Calculated properties

PBEsol on HSE06 geometries predicts that Zr on Hf's site next to interstitial O in HfO2 (Pca21) (charge -1, spin 1/2, about C1 symmetry, nucleus: Hf with 8 O at 2.06 to 2.48 Å, 2.1 Å from the atom with the most spin) (remark: this charge is never the stable one; the electron may be partly the host's own) has a net spin on the atom (in its Voronoi cell) of -0.008 electrons.
r2SCAN on HSE06 geometries predicts that beryllium at the carbon position (Be_C) in 4H-SiC (P63mc, #186) (4H polytype, charge +1, spin 3/2, on the quasi-cubic site of C, about C3v symmetry, nucleus: C with 4 Si at 1.87 to 1.89 Å, 3.12 Å from the atom with the most spin, mean of 6 alike) (remark: this charge is never the stable one) has a net spin on the atom (in its Voronoi cell) of 0.070 electrons.
r2SCAN on HSE06 geometries predicts that carbon on a lattice site paired with tellurium on a lattice site (C_Si–Te_Si) in diamond cubic Si (charge +1, spin 1/2, about C3v symmetry, nucleus: Si with 1 C at 1.92 Å and 3 Si at 2.36 to 2.41 Å, 1.92 Å from the atom with the most spin, mean of 3 alike) (remark: sensitive to the k-mesh) has a net spin on the atom (in its Voronoi cell) of -0.002 electrons.